Simulation summary

Compound; Space group; System; Functional; Average nearest-neighbor outward relaxation at the defect site [Å]; Maximum host-atom displacement [Å]
Cd3 Hg1 Te6 Zn2; P3m1; neutral Hg-on-Te antisite (site 4 of 6), 36-atom cell; PBEsol; 0.020; 0.231
BaZn2Si2; I4/mmm; neutral Si-on-Zn antisite, 25-atom cell; r2SCAN; -0.050; 0.067